{"formula": "NH₃ on Mo(321) at an initial Cp coverage of 2.4 nm⁻²", "case": "1.67 nm² cell", "xc": "r2SCAN+rVV10//rev-vdW-DF2", "remark": "the same calculation in rev-vdW-DF2 missed its lab check on clean surfaces; the layer has a lower arrangement that the search missed; the clean surface's cell may differ in width", "change in adsorption energy relative to the clean surface (positive = weaker binding) [eV]": 0.53}
{"formula": "N₂H₄* on Rh(211) at an acac precoverage of 1.7 nm⁻²", "case": "1.78 nm² cell, acac: acetylacetonate", "xc": "rev-vdW-DF2", "remark": "this method missed its lab check on clean surfaces; the clean surface's cell may differ in width", "change in adsorption energy relative to the clean surface (positive = weaker binding) [eV]": -0.07}